With HSE06@PBE, we obtain for neutral antisite Ga on the Al sublattice (GaAl) in Ga3AlN4 (P-43m, cubic) (cell size N_atoms = 32) a computed largest energy gap near the Fermi level of 3.528 eV and a computed energy gap between occupied and unoccupied states of 3.528 eV. When Al0.25Ga0.75N (alloy) is measured, the optical gap is 4.2 eV (film, nanostructure, 10 K, approximate absorption edge, waveguide layer in GaN quantum dot heterostructure, photoluminescence excitation).